First-principles data

When Fe2AsSe3 [Pm, no. 6] is calculated with DFT-r2SCAN, the number of 3d electrons per iron atom in filled states is 6.9, the occupied Fe 3d band center relative to the Fermi level is -1.78 eV, the number of 4s electrons per arsenic atom in filled states is 1.7, the occupied As 4s band center relative to the Fermi level is -11.11 eV, the number of 4p electrons per arsenic atom in filled states is 3.4 and the occupied As 4p band center relative to the Fermi level is -3.65 eV.
We ran DFT-r2SCAN on ZnCdMg14O16 [Pmmm, no. 47] and found that its number of 4d electrons per cadmium atom in filled states is 9.9, its mean energy of the filled cadmium 4d states measured from the valence band edge is -7.40 eV, its number of 3d electrons per zinc atom in filled states is 9.9, its mean energy of the filled zinc 3d states measured from the valence band edge is -5.21 eV, its number of 2p electrons per oxygen atom in filled states is 5.5 and its mean energy of the filled oxygen 2p states measured from the valence band edge is -3.29 eV.
When C12H32Cl2CuN4O8 [P-1, no. 2] is calculated with r2SCAN+rVV10, the number of 2p electrons per nitrogen atom in filled states is 3.8, the mean energy of the filled nitrogen 2p states measured from the valence band edge is -5.95 eV, the number of 1s electrons per hydrogen atom in filled states is 0.7, the mean energy of the filled hydrogen 1s states measured from the valence band edge is -5.82 eV, the number of 3d electrons per copper atom in filled states is 9.4 and the mean energy of the filled copper 3d states measured from the valence band edge is -2.55 eV.
When C16H18BrNO4 [P21, no. 4] is calculated with r2SCAN+rVV10, the number of 2p electrons per carbon atom in filled states is 2.8, the mean energy of the filled carbon 2p states measured from the valence band edge is -4.50 eV, the number of 1s electrons per hydrogen atom in filled states is 0.7, the mean energy of the filled hydrogen 1s states measured from the valence band edge is -4.95 eV, the number of 2p electrons per oxygen atom in filled states is 4.4 and the mean energy of the filled oxygen 2p states measured from the valence band edge is -3.55 eV.
We ran DFT-r2SCAN on GaMg2LaSi [I4mm, no. 107] and found that its number of 5d electrons per lanthanum atom in filled states is 2.3, its occupied La 5d band center relative to the Fermi level is -2.12 eV, its number of 4f electrons per lanthanum atom in filled states is 0.1, its occupied La 4f band center relative to the Fermi level is -1.57 eV, its number of 4s electrons per gallium atom in filled states is 1.3 and its occupied Ga 4s band center relative to the Fermi level is -6.66 eV.
We ran DFT-r2SCAN on RhBiTe [P213, no. 198] and found that its number of 6s electrons per bismuth atom in filled states is 1.8, its mean energy of the filled bismuth 6s states measured from the valence band edge is -10.93 eV, its number of 6p electrons per bismuth atom in filled states is 3.0, its mean energy of the filled bismuth 6p states measured from the valence band edge is -2.96 eV, its number of 4d electrons per rhodium atom in filled states is 8.4 and its mean energy of the filled rhodium 4d states measured from the valence band edge is -2.44 eV.
When C2H8CdN4O8Re2S2 [P21/c, no. 14] is calculated with r2SCAN+rVV10, the number of 4d electrons per cadmium atom in filled states is 9.9, the mean energy of the filled cadmium 4d states measured from the valence band edge is -7.11 eV, the number of 5d electrons per rhenium atom in filled states is 3.9, the mean energy of the filled rhenium 5d states measured from the valence band edge is -5.67 eV, the number of 2p electrons per carbon atom in filled states is 1.9 and the mean energy of the filled carbon 2p states measured from the valence band edge is -5.98 eV.
When Sc4La5Si4 [I4/m, no. 87] is calculated with DFT-r2SCAN, the number of 5d electrons per lanthanum atom in filled states is 2.2, the occupied La 5d band center relative to the Fermi level is -1.47 eV, the number of 4f electrons per lanthanum atom in filled states is 0.1, the occupied La 4f band center relative to the Fermi level is -1.11 eV, the number of 3d electrons per scandium atom in filled states is 1.7 and the occupied Sc 3d band center relative to the Fermi level is -1.17 eV.